DFT results

YCu4P2 (001) surface [P4_2/mnm, no. 136], 9.4 Å thick
functional: optB86b-vdW
work function: 4.18 eV

Ir2PtAl3 [P4/mmm, no. 123]
functional: PBEsol
lattice parameter along the a axis: 2.892 Å
lattice parameter c: 9.856 Å
crystal density: 13.30 g/cm³
mean nearest-neighbour distance: 2.604 Å
average distance between Al and its 12 nearest neighbours: 2.713 Å